Crystal, Symmetry, Case, Functional, Electron band mass [m₀]
In2Ga2GeO8, "C2/m, No. 12", -1% biaxial strain in the (001) plane, PBEsol+D3, 0.23
RbMg4Sb3, "P4/mmm, No. 123", -0.5% uniaxial strain along [001], mTASK, 0.41
SiC2N4, Pn-3m, "+3% biaxial strain in the (001) plane, other dimensions held", mBJ, 1.31
K4CuAgSbBi, "Cm, No. 8", -, EV93, 0.37
PbGeSi4N8, Pm, -, PBEsol, 0.53
SnSe, I4/m, -, r²SCAN, 0.48
Na2ZnBr4, Cmmm, -, HSE06, 0.38
Al2Hf2O7, "C2/m, No. 12", -, PBEsol, 0.51
LiSnNO, "Pmmn, No. 59", -, LDA, 0.25
Li14P2N6O3, "P-3, No. 147", +1.2% biaxial strain in the (0001) plane, r²SCAN, 0.66
phosphorus trifluoride, "Ama2, No. 40", -1.5% biaxial strain in the (100) plane, rev-vdW-DF2, 2.10
C24H20Si, "P-42_1c, No. 114", -0.5% biaxial strain in the (110) plane, r²SCAN+D3(BJ)-ATM, 1.84